First-principles data

r²SCAN run on Dy2OS2 in Pnma finished: bulk modulus = 87 GPa
r²SCAN run on CaCu2Al2 in I4/mmm finished: bulk modulus = 78 GPa
r2SCAN+rVV10 run on monoclinic CaNa2S4Si in Pc, no. 7 finished: bulk modulus = 38 GPa
r²SCAN run on tetragonal F7LiSc2 in P4/mbm, no. 127 finished: bulk modulus = 99 GPa
r²SCAN run on cubic Pd2TlY in Fm-3m, no. 225 finished: bulk modulus = 109 GPa
r²SCAN run on Tl3TmU3O12 in R-3m finished: bulk modulus = 133 GPa
r²SCAN run on BaH2TeO2F4 in Pmn21 finished: bulk modulus = 38 GPa
r²SCAN run on tetragonal LiZn12 in I4/mmm, no. 139 finished: bulk modulus = 77 GPa
r²SCAN run on rhombohedral In2O6Zn3 in R3m, no. 160 finished: bulk modulus = 151 GPa
r²SCAN run on orthorhombic O3Ti2 in Pbcn, no. 60 finished: bulk modulus = 215 GPa; vs lab value: O3Ti2 (R-3c): bulk modulus 207.6 GPa (adiabatic)
r²SCAN run on trigonal Ga3Ni2 in P-3m1, no. 164 finished: bulk modulus = 144 GPa
r2SCAN+rVV10 run on trigonal Ba2I6Sn in P31m, no. 157 finished: bulk modulus = 22 GPa
r²SCAN run on LuCrC2 in P63/mmc finished: bulk modulus = 175 GPa
r2SCAN+rVV10 run on perovskite KCuF3 in I4/mcm finished: bulk modulus = 70 GPa
r²SCAN run on monoclinic C2K2O6Zn in C2/m, no. 12 finished: bulk modulus = 64 GPa
r2SCAN+rVV10 run on Cs2CaSiTe4 in Fddd finished: bulk modulus = 11 GPa